DFT results

HgIn8Mg7S4Se16 (space group No. 156) by HSE06+D3 → net magnetization 0.00 Bohr magnetons per atom
Mg2Cd3Se5 (space group Cmc21) by r²SCAN+rVV10 → net magnetization 0.00 Bohr magnetons per atom
PbCd16Zn15Se32 (space group I-4m2) by HSEsol → net magnetization 0.00 Bohr magnetons per atom
Hf4RhCu (space group P4/mmm) by r²SCAN+rVV10 → net magnetization 0.00 Bohr magnetons per atom
BiPd3 (space group No. 51) by r²SCAN → net magnetization 0.00 Bohr magnetons per atom
YW15Ru48 (space group Fmm2) by r²SCAN → net magnetization 0.00 Bohr magnetons per atom
Cu2O5Rh (space group No. 15) by r²SCAN → net magnetization 0.00 Bohr magnetons per atom
Ba3O9Te2 (space group No. 194) by r²SCAN → net magnetization 0.00 Bohr magnetons per atom
lead(II) titanate (space group No. 38) by r²SCAN+rVV10 → net magnetization 0.00 Bohr magnetons per atom
Ge2N3Na (space group No. 36) by HSE → net magnetization 0.00 Bohr magnetons per atom
BiCo16Ge8Ti7 (space group No. 225) by r²SCAN → net magnetization 0.53 Bohr magnetons per atom
CdO3Sr2 (space group No. 15) by r²SCAN → net magnetization 0.00 Bohr magnetons per atom
Mn3SiTa2 (space group No. 194) by r²SCAN → net magnetization 0.00 Bohr magnetons per atom
I5Nd3Se2 (space group No. 62) by r²SCAN+rVV10 (remark: 4f moments left out) → net magnetization 0.00 Bohr magnetons per atom
HfSe4Ta (space group No. 6) by r²SCAN (remark: the magnetic order is undecided) → net magnetization 0.17 Bohr magnetons per atom
CoB2O4 (space group C2/c) by r²SCANh (remark: the magnetic order is undecided) → net magnetization 0.43 Bohr magnetons per atom
AgGaMg2Te4 (space group No. 121) by r²SCAN+rVV10 → net magnetization 0.00 Bohr magnetons per atom
H4MgNdNi4 (space group No. 31) by r²SCAN (remark: 4f moments left out) → net magnetization 0.00 Bohr magnetons per atom
lithium tetrafluoroantimonate(III) (space group No. 198) by r²SCAN+rVV10 → net magnetization 0.00 Bohr magnetons per atom
MgCd2ZnSe4 (space group I-42m) by r²SCAN+rVV10 → net magnetization 0.00 Bohr magnetons per atom
Cu16MgS32Si8Zn7 (space group No. 8) by r²SCANh → net magnetization 0.00 Bohr magnetons per atom
Ga4Rh4Sr3 (space group No. 217) by r²SCAN → net magnetization 0.00 Bohr magnetons per atom
AlBi3O18Si6 (space group No. 143) by r²SCANh → net magnetization 0.00 Bohr magnetons per atom
Nb6GaSn (space group Pm-3) by r²SCAN (remark: the magnetic order is undecided) → net magnetization 0.21 Bohr magnetons per atom
Co5GaMn4 (space group No. 123) by r²SCAN+rVV10 → net magnetization 0.00 Bohr magnetons per atom
Ag16Hg8S24Se8Sn7W (space group No. 8) by r²SCAN+rVV10 (remark: the magnetic order is undecided) → net magnetization 0.01 Bohr magnetons per atom
Pr2BiTe (space group I41/amd) by r²SCAN+rVV10 (remark: 4f moments left out) → net magnetization 0.00 Bohr magnetons per atom
Gd2Sn2O7 (space group Fd-3m) by r²SCAN → net magnetization 0.00 Bohr magnetons per atom
AgKO (space group No. 139) by r²SCAN+U → net magnetization 0.00 Bohr magnetons per atom
AgAsGeS (space group No. 160) by r²SCAN → net magnetization 0.00 Bohr magnetons per atom
Cu2InTe3 (space group No. 9) by r²SCAN+rVV10 → net magnetization 0.00 Bohr magnetons per atom
spinel MgRh2O4 (space group Fd-3m) by r²SCAN+rVV10 → net magnetization 0.00 Bohr magnetons per atom